Calculated properties

Formula & System & Method & Remark & Energy of adsorption of the unreacted species (exothermic taken as negative) [eV] \\
\hline
OH-terminated α-cristobalite SiO2(101) with 4.9 OH nm⁻² as single silanols & reaction O-AlMe2* + glycol → O-AlMe(OCH2CH2OH)* + CH4 (co-reactant's ligand exchange; following O-H* + AlMe3 → O-AlMe2* + CH4; the grafted Al is bonded to one O and one OH of the surface), simulation box cross-sectional area: 1.63 nm2 & RPBE//r2SCAN+rVV10 & not checked against measurements; includes a rearrangement of the surface & -0.66 \\